Relaxed structures from a DFT study of the gas-phase ligand exchange Ru(CH3)Cp(CO)2 + AlCl3 → Ru(CH3)Cl(CO)2 + AlCpCl2

They can include metastable forms and fragments. Learned potentials proposed many of the starting structures.

A free molecule (3 C, 1 Cl, 3 H, 2 O and 1 Ru atoms, singlet), relaxed in ωB97X-D3(BJ):
10
pbc="F F F"
Ru 0.463 0.765 0.489
C 0.505 -0.988 -0.56
H 0.75 -1.793 0.148
H 1.349 -0.859 -1.262
H -0.4 -1.245 -1.125
C -0.541 1.52 -0.894
O -1.136 1.975 -1.758
C -1.1 0.312 1.279
O -2.072 -0.026 1.78
Cl 2.183 0.338 1.904

The reactants' complex (1 Al, 8 C, 3 Cl, 8 H, 2 O and 1 Ru atoms, singlet), relaxed in ωB97X-D3(BJ):
23
pbc="F F F"
Ru -0.475 -0.579 -0.331
C -0.023 -1.745 1.39
H 0.506 -1.108 2.114
H 0.608 -2.62 1.179
H -0.964 -2.101 1.835
C -2.123 0.702 -1.192
H -2.596 0.505 -2.153
C -2.55 0.185 0.084
H -3.412 -0.457 0.261
C -1.678 0.71 1.077
H -1.723 0.496 2.144
C -0.691 1.511 0.434
H 0.123 2.049 0.92
C -0.986 1.52 -0.975
H -0.414 2.053 -1.734
C -0.814 -2.223 -1.199
O -1.026 -3.218 -1.717
C 1.273 -0.557 -0.723
O 2.429 -0.418 -0.934
Al 3.506 1.076 -0.236
Cl 2.57 2.678 -1.242
Cl 5.446 0.569 -0.81
Cl 3.015 0.973 1.809

An intermediate (1 Al, 8 C, 3 Cl, 8 H, 2 O and 1 Ru atoms, singlet), relaxed in ωB97X-D3(BJ):
23
pbc="F F F"
Ru -0.47 1.026 -0.016
C -2.216 2.151 0.207
H -2.238 3.078 -0.385
H -2.335 2.415 1.268
H -3.069 1.525 -0.094
C 1.102 -2.576 -0.389
H 0.836 -3.634 -0.433
C 1.268 -1.74 -1.461
H 1.151 -2.008 -2.512
C 1.612 -0.421 -0.974
H 1.959 0.407 -1.594
C 1.621 -0.45 0.416
H 2.046 0.306 1.077
C 1.24 -1.807 0.855
H 1.748 -2.248 1.724
C 0.494 2.57 0.316
O 1.067 3.534 0.534
C -0.541 1.412 -1.825
O -0.623 1.659 -2.937
Al -0.641 -1.546 1.466
Cl -1.839 -1.018 -0.289
Cl -0.685 0.437 2.419
Cl -1.487 -3.073 2.626
